Computed values

CuSn4AuBi4 (space group #5)
functional: PBE
lattice constant a: 6.679 Å
lattice constant b: 12.66 Å
lattice constant c: 6.606 Å
density: 9.339 g/cm³
mean distance to the nearest neighbour: 2.889 Å
β of the conventional cell: 90.00 °

CuAl6(100) slab (space group #12), slab thickness = 16.8 Å
functional: PBE
density of states within about 0.2 eV of the Fermi level: 0.411 states/eV per atom

BiSb3Se6, ultrathin sheet
functional: r2SCAN
electron affinity: 4.81 eV

CoMnCTe(100) slab (space group #31), slab thickness = 8.8 Å
functional: PBEsol
density of states within about 0.2 eV of the Fermi level: 0.754 states/eV per atom
spin polarisation near the Fermi level: 1.52 %
largest spin moment on one atom: 1.759 μB

Tl3NSeS2 (space group #8)
functional: PET-MAD-S 1.6 (machine-learned potential)
remark: doubtful: it relaxed to a cell whose proportions differ from the given one's by over 8%
transverse speed of sound in a polycrystal: 0.973 km/s
elastic Debye temperature: 111.9 K

ordered W0.5Mo0.5Si2, thin (100)-oriented layer, approximately 8 Å in thickness, {001}-oriented in the parent tetragonal frame, germanium in place of the outermost silicon
functional: PBE
mean distance to the nearest neighbour: 2.623 Å
height between the outermost atoms: 6.780 Å
distance from a replaced site to the nearest atom of the rest of the film: 2.703 Å

TeO3(11-20) slab (space group #167), slab thickness = 12.6 Å
functional: PBE
mean distance to the nearest neighbour: 1.922 Å
distance between the film's outermost nuclei: 13.04 Å
shortest distance between two atoms: 1.798 Å

AlBP2 (space group #160)
functional: HSE06@PBE
calculated band gap: 1.31 eV